Simulation summary

MS-B86bl predicts that neutral Mn_Hf in Hf2MnPd9 (P4/mmm) (periodic cell with 24 atoms) has a density of states within about 0.4 eV of the Fermi level of 0.688 states/eV per atom, a spin polarisation near the Fermi level of 5.53 %, a net spin moment of the cell of 13.54 μB and a largest spin moment on one atom of 4.160 μB.

r²SCAN gives neutral Y_i in Y2Ge3 (Immm) (periodic cell with 25 atoms) a density of states within about 0.4 eV of the Fermi level of 0.418 states/eV per atom.

r²SCAN predicts that Pb_Al (site 2 of 3) in La2PtCu3Al4 (C222) (1 of 12 replaced) has a density of states within about 0.4 eV of the Fermi level of 0.573 states/eV per atom.

LDA predicts that SrCaCu2Cl8 (I422) has a density of states within about 0.4 eV of the Fermi level of 0.360 states/eV per atom, a spin polarisation near the Fermi level of -1.76 % and a largest spin moment on one atom of 0.262 μB.